DFT results

DD-r2SCANH with spin-orbit coupling run on X2-Y2SiO5 [C2/c] finished: excess of the least direct gap over the band gap by DD-r2SCANH = 0.00 eV
DD-r2SCANH with spin-orbit coupling run on TlGaF6 [R-3] finished: excess of the least direct gap over the band gap by DD-r2SCANH = 0.01 eV